DFT-r2SCAN predicts that K2NaSi3B2O10Cl (space group P1) has a net moment of 0.00 μB per atom.

DFT-HSE06 predicts that LiCuO2 (space group P41212, No. 92) has a theoretical band gap of 2.47 eV.